Simulation summary

[MACE-MPA-0 (machine-learned potential)] AuAgS4 (space group P2/c), neutral Ag vacancy, 24-atom cell, from the pure elements (remark: doubtful: it relaxed to a cell whose proportions differ from the given one's by over 8%): formation energy = 0.26 eV
[DFT-PBEsol] SrNiIn4(110) surface (space group Cmcm, orthorhombic), 8.6 Å film: surface energy = 0.92 J/m2